Computed values

* scheelite-type yttrium vanadate in I4_1/a, #88: r2SCAN meta-GGA surface energy of the lowest termination of (001) 0.844 J/m²
* BeZnGe2As4 in I-42m, #121: r2SCAN+rVV10 surface energy of the lowest termination of (001) 0.623 J/m²
* LaAgOTe in P4/nmm, #129: r2SCAN+rVV10 surface energy of the lowest termination of (001) 0.559 J/m², work function of the lowest termination of (001) 5.50 eV
* chalcopyrite copper thiogallate, face: (0 0 1): r2SCAN meta-GGA surface energy of the lowest termination of (001) 0.849 J/m²
* LaAgOS (lanthanum silver oxysulfide) in P4/nmm, #129: r2SCAN+rVV10 surface energy of the lowest termination of (001) 1.049 J/m²
* L10 FePd in P4/mmm, face: (0 0 1): r2SCAN meta-GGA surface energy of the lowest termination of (001) 1.43 J/m², work function of the lowest termination of (001) 4.63 eV
* tetragonal tungsten silicide in I4/mmm, #139, face: (0 0 1): r2SCAN meta-GGA surface energy of the lowest termination of (001) 2.59 J/m²
* YCo3Ni2 in P6/mmm, #191, face: (0 0 1): r2SCAN meta-GGA surface energy of the lowest termination of (001) 1.30 J/m², work function of the lowest termination of (001) 2.39 eV